## orthorhombic Ba$_{2}$YGaS$_{5}$ (Cmc2$_{1}$), -1.5% equibiaxial strain in (010), other strain components zero
PBEsol results
strain energy: 4.401 meV atom⁻¹
average in-plane stress (σ$_{xx}$ + σ$_{yy}$)/2 (tensile > 0): -1.841 GPa

## ZnGeSi2N4 (#82), -3% uniaxial strain along [001], other dimensions held
MACE-MPA-0 (machine-learned potential) results
strain energy: 6.053 meV atom⁻¹
stress along the uniaxial loading direction (positive for tension): -5.663 GPa

## monoclinic PdNi$_{7}$Ge$_{4}$Si$_{4}$ (Pm), under biaxial strain of +2.25% in the (001) plane
PBE results
remark: doubtful
strain energy: 7.163 meV atom⁻¹

## GeC, sheet, +1.6% uniaxial strain along a shortest lattice vector, other dimensions held
revPBE+D3(BJ) results
strain energy: 5.257 meV atom⁻¹
in-plane uniaxial stress (+ tensile, − compressive): 2.323 N/m

## rhombohedral BiAlO$_{3}$ (R3c), under biaxial strain of -1% in the (0001) plane
PBEsol results
strain energy: 2.862 meV atom⁻¹
average in-plane stress (σ$_{xx}$ + σ$_{yy}$)/2 (tensile > 0): -4.241 GPa

## NbRuCuAl (Pmmm), +0.8% biaxial strain in the (001) plane
MACE-MPA-0 (machine-learned potential) results
remark: doubtful: it relaxed to a cell whose proportions differ from the given one's by over 8%
strain energy: 2.296 meV atom⁻¹
average in-plane stress (σ$_{xx}$ + σ$_{yy}$)/2 (tensile > 0): 3.078 GPa

## tetragonal Sr$_{2}$ZrSnO$_{6}$ (I4/m), under biaxial strain of +0.75% in the (001) plane
rigid-ion Morse (force field) results
strain energy: 1.405 meV atom⁻¹
average in-plane stress (σ$_{xx}$ + σ$_{yy}$)/2 (tensile > 0): 2.163 GPa

## trigonal InAlN$_{2}$ (P3m1), [0001] axis strained uniaxially by +1.5%
PET-MAD-S 1.6 (machine-learned potential) results
strain energy: 2.631 meV atom⁻¹
stress along the uniaxial loading direction (positive for tension): 4.363 GPa

## monoclinic CoNiSi$_{4}$ (C2/m), -4.5% equibiaxial strain in (010), other strain components zero
PBE results
remark: doubtful
strain energy: 74.98 meV atom⁻¹

## Ba2YTaO6 (P4/mmm), -1% uniaxial strain along [110]
CHGNet 0.3.0 (machine-learned potential) results
strain energy: 1.040 meV atom⁻¹
stress along the uniaxial loading direction (positive for tension): -2.147 GPa

## rock-salt titanium(III) nitride (Fm$\bar{3}$m), [001] axis strained uniaxially by -1.5%
PET-OMat-S (machine-learned potential) results
strain energy: 3.357 meV atom⁻¹
stress along the uniaxial loading direction (positive for tension): -7.622 GPa

## monoclinic Fe$_{3}$Co$_{3}$PtNi$_{5}$ (Pm), [001] axis strained uniaxially by +1.2%
EAM (force field) results
strain energy: 0.546 meV atom⁻¹
stress along the uniaxial loading direction (positive for tension): 1.313 GPa

## MoSTe, ultrathin sheet, under an in-plane biaxial strain of +1.5%
Stillinger-Weber (force field) results
strain energy: 4.357 meV atom⁻¹
mean in-plane stress (σ$_{xx}$ + σ$_{yy}$)/2 (negative in compression): 1.371 N/m

## Ga2AlN3 (I-4m2), +3% shear strain between [100] and [001]
CHGNet 0.3.0 (machine-learned potential) results
strain energy: 2.900 meV atom⁻¹
τ$_{shear}$: 2.783 GPa

## Nb3SnSe2S6, sheet, +6% biaxial strain in its plane
MACE-MPA-0 (machine-learned potential) results
strain energy: 43.33 meV atom⁻¹
mean in-plane stress (σ$_{xx}$ + σ$_{yy}$)/2 (negative in compression): 2.677 N/m

## rhombohedral NiAg (R$\bar{3}$m), uniaxial strain ∥ [0001]: +1.5%, transverse dimensions constant
SevenNet-l3i5 (machine-learned potential) results
strain energy: 1.985 meV atom⁻¹
stress along the uniaxial loading direction (positive for tension): 2.832 GPa

## rhombohedral Na$_{2}$BiSbO$_{6}$ (R3), under biaxial strain of -1% in the (0001) plane
PBE results
strain energy: 2.308 meV atom⁻¹
average in-plane stress (σ$_{xx}$ + σ$_{yy}$)/2 (tensile > 0): -2.363 GPa

## TiPtSi (Pnma), +2.4% biaxial strain in the (100) plane
PBE results
strain energy: 16.44 meV atom⁻¹
average in-plane stress (σ$_{xx}$ + σ$_{yy}$)/2 (tensile > 0): 7.258 GPa

## tetradymite-type Sb$_{2}$SeTe$_{2}$ (R$\bar{3}$m), under biaxial strain of -2% in the (0001) plane
PBE+D3(BJ) results
strain energy: 6.154 meV atom⁻¹
average in-plane stress (σ$_{xx}$ + σ$_{yy}$)/2 (tensile > 0): -1.679 GPa

## rhombohedral GaSc$_{3}$O$_{6}$ (R3), +1% equibiaxial strain in (0001), other strain components zero
r2SCAN results
strain energy: 3.142 meV atom⁻¹
average in-plane stress (σ$_{xx}$ + σ$_{yy}$)/2 (tensile > 0): 4.839 GPa

## monoclinic CoNiCu (Cm), [010] axis strained uniaxially by -1%
MACE-MPA-0 (machine-learned potential) results
strain energy: 0.719 meV atom⁻¹
stress along the uniaxial loading direction (positive for tension): -2.101 GPa

## GeSb2Se2Te2, sheet, +0.75% uniaxial strain along a shortest lattice vector
PET-MAD-S 1.6 (machine-learned potential) results
strain energy: 0.252 meV atom⁻¹
in-plane uniaxial stress (+ tensile, − compressive): 0.505 N/m

## monoclinic Ni$_{3}$Cu$_{4}$ (C2/m), [010] axis strained uniaxially by +1%
MEAM (force field) results
strain energy: 0.633 meV atom⁻¹
stress along the uniaxial loading direction (positive for tension): 1.738 GPa

## monoclinic Cd$_{3}$AlGaSnO$_{8}$ (Cm), under biaxial strain of +2% in the (010) plane
PBE results
strain energy: 6.821 meV atom⁻¹
average in-plane stress (σ$_{xx}$ + σ$_{yy}$)/2 (tensile > 0): 4.396 GPa